Calculated properties

r²SCAN predicts that H_i defect in amorphous In-Ga oxide, cation ratio In:Ga = 1:2 (charge +1, as a hydroxyl whose O is bonded to Ga at 1.87 Å, Ga at 2.20 Å, Ga at 2.31 Å, with the next O 1.63 Å from H) (remark: a learned potential made the glass; this method's wavenumbers just missed their lab check) has a harmonic O–H bond-stretching wavenumber of 2891 1/cm, a bond length d(O-H) of 1.008 Å and a Bader charge of H of 0.62 e. r²SCAN gives a-In2O3:H_i (charge -1, as a hydroxyl whose O is bonded to In at 2.09 Å, In at 2.40 Å, In at 2.49 Å, with the next O 1.92 Å from H) (remark: a learned potential made the glass; this method's wavenumbers just missed their lab check) a harmonic O–H bond-stretching wavenumber of 3437 1/cm, a bond length d(O-H) of 0.982 Å and a Bader charge of H of 0.62 e.